DFT results

At the r²SCAN level, cubic PdZrSb in No. 216 shows a formation energy of -0.72 eV/atom.
According to r²SCAN, monoclinic Ga2Zr6C in No. 14 has a formation energy of -0.51 eV/atom.
At the r2SCAN+rVV10 level, rhombohedral Na8Si7O18 in No. 166 shows a formation energy of -2.71 eV/atom.
According to r2SCAN+rVV10, hexagonal ZnTi2N in No. 194 has a formation energy of -1.18 eV/atom.
According to r²SCAN, orthorhombic IrMg2O4 in No. 20 has a formation energy of -2.03 eV/atom.
At the r2SCAN+rVV10 level, hexagonal MoTa3S8 in No. 194 shows a formation energy of -1.15 eV/atom.
At the r²SCAN level, tetragonal Ir2MnHf in No. 123 shows a formation energy of -0.84 eV/atom.
At the r²SCAN level, tetragonal Pd3Mn in No. 123 shows a formation energy of -0.33 eV/atom.
At the r2SCAN+rVV10 level, hexagonal Cd2Sr in No. 191 shows a formation energy of -0.35 eV/atom.
According to r2SCAN+rVV10, tetragonal UAgF6 in No. 132 has a formation energy of -3.17 eV/atom.
At the r²SCAN level, Ca2Ni3Si2 in Pmma shows a formation energy of -0.56 eV/atom.
According to r²SCAN, BaZn2Al5 in Immm has a formation energy of -0.17 eV/atom.
At the r²SCAN level, orthorhombic LuPSe in No. 62 shows a formation energy of -1.52 eV/atom.
At the r²SCAN level, hexagonal Sn3Zr5B in No. 193 shows a formation energy of -0.74 eV/atom.
At the r²SCAN level, rhombohedral PbSr7Ba24O32 in No. 160 shows a formation energy of -2.73 eV/atom.
According to r2SCAN+rVV10, monoclinic Ga2Sr3As4 in No. 15 has a formation energy of -1.06 eV/atom.
According to r²SCAN, orthorhombic Ru2Y2Si in No. 71 has a formation energy of -0.60 eV/atom.
According to r²SCAN, La4Rh3Si in Pmm2 has a formation energy of -0.78 eV/atom.
At the r²SCAN level, tetragonal PdBaSi3 in No. 107 shows a formation energy of -0.50 eV/atom.
At the r2SCAN+rVV10 level, monoclinic Sc3SbS in No. 15 shows a formation energy of -1.29 eV/atom.
At the r2SCAN+rVV10 level, triclinic BiEr7Na24Br48 in No. 2 shows a formation energy of -1.86 eV/atom.
At the r²SCAN level, triclinic NbTi5Mg4O16 in No. 1 shows a formation energy of -3.14 eV/atom.
According to r²SCAN, monoclinic Pd2Th3Si4 in No. 12 has a formation energy of -0.97 eV/atom.
According to r²SCAN, tetragonal Zn4CuPd3 in No. 123 has a formation energy of -0.46 eV/atom.